A surface Rh atom (bonded to 9 Rh, and to O of the adsorbate; 0.1 Å above the adsorbate-free surface's top heavy atom; one of 2 alike) beside reacted Cr(CO)6 (split into C4CrO4 (on Rh) and 2 × CO (on Rh)) on pristine Rh(111) (coverage 1.01 per nm²) was studied in r2SCAN ΔSCF on r2SCAN+rVV10 geometries (remark: its lab check passed, but had no case like this; other products may be lower), where its Rh 3d5/2 core-level binding energy (CLBE, Fermi-level reference, aligned to one measured peak) equals 306.92 eV, its Rh 3d5/2 chemical shift referenced to the substrate's own Rh 3d5/2 line equals -0.30 eV, its initial-state term of ΔEB(Rh 3d5/2) relative to the substrate line equals -0.36 eV and its final-state (screening) contribution to the Rh 3d5/2 binding energy shift from the substrate line equals 0.06 eV.